Simulation summary

Task: estimate the PBEsol ΔSCF on r2SCAN geometries result for the selenium vacancy adjacent to an indium-for-zinc substitution in ZnSe (charge -1, atom: Zn with 1 Zn at 2.48 Å and 3 Se at 2.51 to 2.90 Å, 2.0 Å from the defect) (remark: such values missed their lab check, which had only other elements).
Answer: Zn 2p BE shift vs. pristine crystal -0.72 eV

Task: estimate the PBE0-D3(BJ)/SMD//B3LYP-D4 result for H3O⁺-mediated Ge–O bond hydrolysis in Ge(OH)–OGeOH (GeO cluster model) in aqueous solution (3 added explicit waters, c(etchant) = 1 mol/L, along the associative path) (remark: this method missed its lab check; in ωB97M-V/SMD it lies below a neighboring minimum, so is no barrier from that side).
Answer: G(TS3, Ge-O forming) − G(separated reactants) at 25 °C 19.5 kJ/mol and Gibbs free energy of the fourth transition state (Ge-O bond cleavage) relative to the separated reactants at 25 °C 14.5 kJ/mol